DFT results

CuAg in P4/mmm, no. 123 (+3% uniaxial deformation along [001]) was studied in LDA (remark: doubtful: the k-mesh, or the interpolation on it, may be too coarse), where its total energy per atom referenced to zero strain equals 3.151 meV/atom and its σ (uniaxial, tension positive) equals 2.663 GPa.

An atomically thin sheet of molybdenum(IV) sulfide (uniaxially strained by +1.5% along a shortest lattice vector) was studied in PW91, where its total energy per atom referenced to zero strain equals 2.433 meV/atom and its 2D uniaxial stress σ (positive in tension) equals 1.714 N/m.